Computed values

When AlLaSSe (space group Pm, monoclinic) is calculated with LDA, the bulk modulus B_0 is 73 GPa.
We ran r2SCAN on AgCs₂F₆Ga (space group P-3m1, trigonal) (remark: without LO-TO splitting) and found that its highest phonon wavenumber at q = 0 (without LO–TO splitting) is 497 cm⁻¹.